Simulation summary

DFT-HSE06 run on Ti₄MoSi₃ (Cmmm), neutral Ti vacancy (V_Ti), vs. pure elements, 32 atoms/cell (remark: doubtful: it includes the strain energy of another functional's geometry) finished: formation energy = 1.76 eV
DFT (LDA) run on Ga3Al3P4As2 (Pm), neutral Ga vacancy (next to 4 P), 24-atom cell, from the pure elements (remark: doubtful: it includes the strain energy of another functional's geometry) finished: formation energy = 4.39 eV
PET-MAD-S 1.6 (machine-learned potential) run on Sr₃CaZn₂ (P4/mmm), neutral Sr vacancy (V_Sr) (14-fold site), vs. pure elements, 24 atoms/cell finished: formation energy = 2.06 eV
DFT-HSE06 run on TaMoC2 (P-6), neutral Ta vacancy (site 2 of 3), 36-atom cell, from the pure elements (remark: doubtful: it includes the strain energy of another functional's geometry) finished: formation energy = 8.19 eV
DFT-r2SCAN run on MgZr₂Rh (P4mm), neutral Rh vacancy (V_Rh), vs. pure elements, 32 atoms/cell finished: formation energy = 2.22 eV
DFT-HSE06 run on Mg₃Ni₈Sn (Cm), neutral Ni vacancy (V_Ni) (site 3 of 4), vs. pure elements, 36 atoms/cell (remark: doubtful: it includes the strain energy of another functional's geometry) finished: formation energy = 0.90 eV
DFT-r2SCAN run on Au3Ag5In4 (P3m1), neutral Au-on-Ag antisite (next to 6 Ag and 6 In), 48-atom cell, from the pure elements finished: formation energy = -0.33 eV
r2SCAN+D4 run on Cd₅ZnS₂Te₄ (P1), neutral S vacancy (V_S) (next to 4 Cd), vs. pure elements, 24 atoms/cell finished: formation energy = 3.02 eV
DFT-r2SCAN run on Ti2CF2 (P-3m1), neutral F interstitial, 35-atom cell, from the pure elements (remark: doubtful: it includes the strain energy of another functional's geometry) finished: formation energy = -2.32 eV
OFR2 run on AgZn7Ga4 (P-3m1), neutral Ga vacancy (site 2 of 2), 48-atom cell, from the pure elements (remark: doubtful: it includes the strain energy of another functional's geometry) finished: formation energy = 0.23 eV
DFT-r2SCAN run on Cs3CdCl5 (I4/mcm), neutral Cs vacancy (8-fold site), 36-atom cell, from the pure elements finished: formation energy = 5.48 eV
r2SCAN+D3(BJ) run on Ir₃Si₇ (Im3̄m), neutral Ir vacancy (V_Ir), supercell of 40 atoms, under iridium-rich conditions finished: formation energy = 5.23 eV
SCAN+rVV10 run on Mg₂RuFeO₆ (R3), neutral antisite Ru on the Fe sublattice (Ru_Fe), vs. pure elements, 40 atoms/cell (remark: doubtful: it includes the strain energy of another functional's geometry) finished: formation energy = 1.18 eV
DFT (LDA) run on Ag₅Al₇ (P2/m), neutral Ag vacancy (V_Ag) (next to 6 Ag and 6 Al), supercell of 24 atoms, under aluminum-rich conditions (remark: doubtful: it includes the strain energy of another functional's geometry) finished: formation energy = 0.83 eV
PET-OMAD-S (machine-learned potential) run on BaScAuS3 (P21/m), neutral Au vacancy, 48-atom cell, from the pure elements finished: formation energy = -0.29 eV
DFT-PBEsol run on Au₄Ag₇Sb (C2/m), neutral Ag vacancy (V_Ag) (site 3 of 4), vs. pure elements, 36 atoms/cell finished: formation energy = 0.38 eV
DFT-PBEsol run on HfFePdAl (I-4m2), neutral Pd vacancy, 32-atom cell, from the pure elements finished: formation energy = 1.49 eV
DFT-r2SCAN run on TiAl₇ (C2/m), neutral interstitial Ti (Tiᵢ), supercell of 32 atoms, under aluminum-rich conditions finished: formation energy = 2.96 eV
DFT-r2SCAN run on La₂YSb₂ (P4/mbm), neutral Sb vacancy (V_Sb), vs. pure elements, 30 atoms/cell finished: formation energy = 4.03 eV
DFT-PBEsol run on YbRhIn₅ (P4/mmm), neutral interstitial C atom (Cᵢ), vs. pure elements, 28 atoms/cell finished: formation energy = 2.22 eV
SOGGA11 run on HfSiC2 (P-4m2), neutral Li interstitial, 32-atom cell, from the pure elements (remark: doubtful) finished: formation energy = -0.79 eV
DFT-HSE06 run on Mg₂Rh (Cmcm), neutral interstitial N atom (Nᵢ), supercell of 36 atoms, under magnesium-rich conditions (remark: doubtful: it includes the strain energy of another functional's geometry) finished: formation energy = 0.58 eV
DFT-PBEsol run on Ga₅AlN₂P₄ (Cm), neutral antisite P on the Ga sublattice (P_Ga) (site 1 of 5), vs. pure elements, 36 atoms/cell (remark: doubtful: the cell's symmetry or starting geometry may have kept it from a lower structure) finished: formation energy = 2.20 eV
DFT-HSE06 run on Mg₄La₂NiAu (Amm2), neutral interstitial La (Laᵢ), vs. pure elements, 32 atoms/cell (remark: doubtful: it includes the strain energy of another functional's geometry) finished: formation energy = 2.62 eV
DFT (LDA) run on Li2WF6 (P-31m), neutral O interstitial, 27-atom cell, from the pure elements finished: formation energy = -3.86 eV
vdW-DF2 run on Y₅Zr₃N₈ (R3̄m), neutral Y vacancy (V_Y) (site 2 of 3), vs. pure elements, 32 atoms/cell (remark: doubtful: it includes the strain energy of another functional's geometry) finished: formation energy = 3.56 eV
revTPSS run on Cd₄Hg₂Se₅Te (Cm), neutral Hg vacancy (V_Hg) (next to 3 Se and 1 Te), vs. pure elements, 36 atoms/cell (remark: doubtful: it includes the strain energy of another functional's geometry) finished: formation energy = 1.75 eV
DFT-PBEsol run on B₅N₂PAs₂ (Cm), neutral N vacancy (V_N) (site 1 of 2), vs. pure elements, 30 atoms/cell finished: formation energy = 4.31 eV
PET-MAD-S 1.6 (machine-learned potential) run on Ta₃Ti₂C₅ (R3̄m), neutral C vacancy (V_C) (next to 3 Ta and 3 Ti), vs. pure elements, 40 atoms/cell finished: formation energy = 1.10 eV
PET-MAD-S 1.6 (machine-learned potential) run on HfAu₅ (C2/m), neutral Au vacancy (V_Au) (site 3 of 3), supercell of 36 atoms, under gold-rich conditions finished: formation energy = 0.96 eV
PET-OMat-S (machine-learned potential) run on Cu₇P (Fm3̄m), neutral antisite Cu on the P sublattice (Cu_P), supercell of 32 atoms, under phosphorus-rich conditions finished: formation energy = -0.38 eV
r2SCAN+SOC run on LaBi₂O₄I (P4/mmm), neutral antisite I on the Bi sublattice (I_Bi), vs. pure elements, 32 atoms/cell (remark: doubtful: it includes the strain energy of another functional's geometry) finished: formation energy = 2.95 eV